First-principles data

Ge2Sb2SeTe4 in Cm, #8, (001)-plane biaxial strain: +0.8% by PBEsol -> volume per atom 29.3 A^3/atom